Calculated properties

NbTaW2 (Fm-3m, cubic) was studied in PET-MAD-S 1.6 (machine-learned potential), where its polycrystalline longitudinal elastic wave velocity v_l equals 3.973 km s⁻¹, its isotropic aggregate V_S equals 1.927 km s⁻¹ and its Debye temperature from elastic wave velocities equals 251.2 K.

Fe2Pt2V (C2/m, monoclinic) (+1% uniaxial strain parallel to [010]) was studied in r2SCAN (remark: doubtful), where its N(E) within ~0.2 eV of E_F equals 0.669 states/eV per atom, its spin polarization P close to the Fermi level equals -22.70 % and its max. atomic spin moment m_s equals 3.007 μ_B.

Ba2OTe (P4/nmm, tetragonal) (under biaxial strain of -3% in the (001) plane) was studied in GAM, where its CBM effective mass equals 0.39 m_e.

Within SevenNet-0 (machine-learned potential), Na2CdGeSe2Te2 (Fmm2) is found to have a frequency of the lowest Γ-point optical mode (negative values denote imaginary frequencies) of -28.24 cm^-1.

Ag5Ca4Sr (P4/mmm, tetragonal) was studied in PBEsol, where its average volume per atom equals 25 A^3/atom.

Within r2SCAN, W6NiGa (Pm-3) (remark: doubtful: two programs disagree under PBEsol) is found to have an extinction coefficient at 589 nm of 3.714 and an extinction coefficient at 193 nm of 2.461.

CuSiAsS (R3m) was studied in PBEsol, where its average volume per atom equals 19 A^3/atom.

Ni3Pd (I4/mmm, tetragonal) was studied in PBEsol (remark: without LO-TO splitting), where its top zone-centre optical mode equals 277 cm^-1.

Bi2ITe (R-3m, rhombohedral) (under biaxial strain of -0.8% in the (0001) plane) was studied in r²SCAN+D3(BJ), where its ΔE vs. the undeformed cell equals 0.824 meV/atom and its mean in-plane stress σ_∥ (positive = tensile) equals -0.428 GPa.

Cu2Ni7 (P-62m, hexagonal) was studied in r2SCAN (remark: doubtful), where its bulk modulus B_0 equals 196 GPa.

Within PBEsol, C4H10Cl2N6O4Zn (P21/c) (at 2 GPa) (remark: without LO-TO splitting) is found to have a top zone-centre optical mode of 3396 cm^-1.

cubic InSc3 was studied in HSEsol, where its bulk modulus B_0 equals 69 GPa.

Ag2Al2SeS3 (C2) was studied in HSE06 (remark: doubtful), where its directionally averaged hole effective mass (harmonic mean) equals 0.733 m_e.

BiRh4Zn3 (I4/mmm, tetragonal) was studied in PBEsol, where its enthalpy of formation equals -0.3 eV/atom.

Within PBEsol, NaCuMnSe2 (Cm) (-0.8% biaxial strain in the (001) plane) is found to have a calculated energy band gap of 0.6 eV.

CsNa2SbSe4 (I-42m, tetragonal) (+1.6% strain along [100], no Poisson relaxation) was studied in DD-r²SCANH, where its calculated energy band gap equals 3.5 eV.

Within HSE06, Fe4Ni3Pt (C2, monoclinic) (+4.5% uniaxial strain parallel to [100]) is found to have a net magnetization of 1.9 μB per atom.

Within r2SCAN, Cd2Hg3S2Te3 (Imm2, orthorhombic) (at 6 GPa) is found to have an average volume per atom of 23 A^3/atom.

C2CdFeO6 (R-3, rhombohedral) (alternating spin-up and spin-down (0001) planes) was studied in HSE06, where its net magnetization equals 0.0 μB per atom.

Within PBEsol+DMFT, BrCrTe (C2/m, monoclinic) is found to have a largest persistent d-electron local moment in the paramagnet of 3.531 μ_B and a maximum instantaneous local moment of a d shell of 3.717 μ_B.

WSTe (F-43m) was studied in HSE06, where its N(E) within ~0.4 eV of E_F equals 0.546 states/eV per atom.

MgS3Ti (C2/c, monoclinic) was studied in TASK, where its calculated energy band gap equals 2.0 eV.

Within GW (G0W0@r²SCAN), C38H22 (P2_1/c, monoclinic) (at 2 GPa) is found to have a calculated energy band gap of 2.3 eV.

SrPbF6 (R-3) was studied in r²SCAN+D3(BJ), where its enthalpy of formation equals -3.0 eV/atom.

Within MS-B86bl, cubic potassium cadmium fluoride is found to have an enthalpy of formation of -2.3 eV/atom.

Na3NiO2 (P4_2/mnm, tetragonal) was studied in PBEsol+DMFT, where its largest persistent d-electron local moment in the paramagnet equals 1.043 μ_B and its maximum instantaneous local moment of a d shell equals 1.197 μ_B.

Within PBEsol, AgCo2Ru4 (Imm2, orthorhombic) is found to have a crystal density of 11.51 g/cm3, a mean nearest-neighbour distance of 2.556 angstrom, a unit cell dimension a of 2.655 angstrom, a length of lattice vector b of 3.651 angstrom, a lattice parameter c of 18.75 angstrom and a mean distance between the cobalt site and the 12 closest atoms of 2.628 angstrom.

Within MACE-MPA-0 (machine-learned potential), Co3GeSi2Ti3 (P-6, hexagonal) is found to have an elastic stiffness constant C44 of 117.0 GPa, a Hill-averaged Poisson ratio of 0.322, a polycrystalline longitudinal elastic wave velocity v_l of 6.765 km s⁻¹, an isotropic aggregate V_S of 3.464 km s⁻¹ and a Debye temperature from elastic wave velocities of 488.5 K.

Within r2SCAN, Ag2BaMg2Sr (Fmm2, orthorhombic) is found to have an average volume per atom of 30 A^3/atom.

Within PBEsol, Au3Cu2 (P-3m1, trigonal) (+3.6% uniaxial strain parallel to [11-20]) (remark: doubtful) is found to have a ΔE vs. the undeformed cell of -1.044 meV/atom.

NiPdZn10 (Imm2, orthorhombic) was studied in PBEsol, where its average volume per atom equals 13 A^3/atom.

Within MACE-MPA-0 (machine-learned potential), Ag4CdSc5 (P4/mmm, tetragonal) is found to have an enthalpy of formation of -0.3 eV/atom.